First-principles data

At the DFT-PBEsol level, Sb substituting for Te in PtSeTe (space group P3m1) (25% Sb) shows an electronic density of states near the Fermi level (within about 0.4 eV) of 0.275 states/eV per atom. At the SevenNet-l3i5 (machine-learned potential) level, a neutral Nb-on-Na antisite in NaLiTaNbO6 (space group R3) (40-atom cell, from the pure elements) shows a ΔE_f of 3.20 eV. According to DFT (LDA), a (110)-oriented surface of chalcopyrite copper gallium selenide (space group No. 122) (5.9 Å slab) (remark: doubtful: it includes the strain energy of another functional's geometry) has a surface energy σ of 0.55 J/m². According to PET-OMat-S (machine-learned potential), CoVSi (space group No. 216) has a lowest zone-center optical phonon frequency (negative if imaginary) of 295.8 cm^-1. At the BLYP level, a (10-10)-oriented surface of Al2YN3 (space group No. 164) (8.1 Å slab) shows a WF of 3.66 eV. According to DFT-PBEsol, the neutral W_i defect in tungsten(VI) oxide (space group No. 123) (biaxially strained by -0.5% in the (001) plane, cell of 32 atoms) has a maximum host-atom displacement of 0.581 Å. At the PBE+D3(BJ) level, a two-dimensional crystal of arsenic(III) sulfide (space group No. 2) (2-layer) shows a mean distance to the closest neighbouring atom of 2.290 Å, a distance between the outermost atomic planes of 7.386 Å and an average spacing between adjacent layers of 4.825 Å. At the DFT-PBE level, the (11-20) surface of MgZnSe2 (space group R3m) (4.1 Å film) shows a mean distance to the closest neighbouring atom of 2.427 Å, a slab thickness between the outermost nuclei of 2.564 Å and a shortest interatomic contact of 2.394 Å. At the DFT-PBE level, NbTaC2 (space group No. 187) shows an electronic density of states near the Fermi level (within about 0.4 eV) of 0.764 states/eV per atom, an arithmetic mean of the Voigt and Reuss shear moduli of 116.9 GPa, a Hill Young's modulus E_H of 307.9 GPa, an elastic stiffness coefficient c11 of 482.2 GPa, an elastic stiffness coefficient c12 of 165.1 GPa and an elastic stiffness coefficient c13 of 137.9 GPa. At the PET-OMat-S+D3(BJ) (machine-learned potential) level, the Br_Te defect (site 1 of 3) in Sb4Se3Te3 (space group No. 6) (sublattice concentration 1/12) shows a substitution energy of -0.85 eV. According to DFT-PBE, Ta2TiHfSi8 (space group No. 6) has an electronic density of states near the Fermi level (within about 0.4 eV) of 0.418 states/eV per atom. At the DFT-PBE level, a (100)-oriented surface of TiBrCl (space group No. 129) (11.5 Å slab) shows an electron affinity (EA) of 3.88 eV. According to DFT-PBE, a (11-20)-oriented surface of PbPt (space group No. 194) (8.6 Å slab) has a WF of 4.12 eV. At the PET-OMat-S (machine-learned potential) level, Al3As2Bi (space group I-4m2) shows an arithmetic mean of the Voigt and Reuss shear moduli of 32.36 GPa and a Hill Young's modulus E_H of 80.96 GPa. At the DFT-PBEsol level, Si12BiGe11 (space group P1) shows a computed occupied-unoccupied gap of 0.000 eV. According to HSE06@PBE, a (010)-oriented surface of AlGaY2N4 (space group No. 8) (8.7 Å slab) has an electron affinity (EA) of 1.87 eV.